Calculated properties

rock salt tin(II) selenide, (001) face, 14.9 Å slab; PBEsol (remark: doubtful: the gap is so narrow that the bands may be crossed or inverted); calculated band gap: 0.06 eV [expt.: bulk SnSe (orthorhombic distorted rock salt): band gap = 0.9 eV (300 K, indirect)]
Au5 Sn1 (R32), Al<sub>Sn</sub> defect, 1-in-4 replacement; LDA; lattice constant a: 4.988 Å; lattice constant c: 14.38 Å; mean distance from the doped site to its 12 nearest neighbours: 2.839 Å; change in volume per atom: -1.601 %
Cr3 P1 (I-4); PW91 (remark: doubtful); density of states within about 0.4 eV of the Fermi level: 1.025 states/eV per atom
HfWO4 (P4/mmm); PBEsol; lattice constant a: 3.538 Å; lattice constant c: 4.865 Å; density: 11.62 g/cm³; mean distance to the nearest neighbour: 2.130 Å; shortest distance between two atoms: 2.122 Å